DFT results

According to r²SCAN, Hf2Ni3Al9 (C2/c) has an average net Bader charge per Hf atom of 1.02 e, an average net Bader charge per Ni atom of -3.25 e and an average net Bader charge per Al atom of 0.86 e.
At the r²SCAN level, orthorhombic Au7Cu2Pd2 (Immm) shows an average net Bader charge per Pd atom of -0.01 e, an average net Bader charge per Cu atom of 0.36 e and an average net Bader charge per Au atom of -0.10 e.